Simulation summary

Formula & Case & Method & Remark & E$_a$ from the adsorbed reactant [eV] \\
\hline
the reaction RuO(cod)* → RuO* + cod* on Ru(0001) & cod: 1,5-cyclooctadiene & RPBE//rev-vdW-DF2 & the saddle has no imaginary mode on a rigid slab; DFT didn't follow the whole path & 1.92 \\